monoclinic CsSbS2 (space group C2/c), gap: HSE06, wavelength: 589, thickness: 500 by r2SCAN+rVV10 -> computed Kane energy of the transition across the least direct gap 0.00 eV
rhombohedral RbCuCd4As2 (space group R-3m) by GGA-PBE -> computed band gap 0.0 eV